Simulation summary

compound; system; method; nuclear quadrupole coupling constant of ¹¹B [MHz]; site spin magnetisation (Voronoi-cell integration) [electrons]
hexagonal BN; substitutional C on the B site (C_{B}), at the measured lattice, charge 0, spin 1/2, about C3v symmetry, nucleus: B with 3 N at 1.44 Å, 4.34 Å from the atom with the most spin, mean of 3 alike; r²SCAN on HSE06 geometries; 3.70; 0.007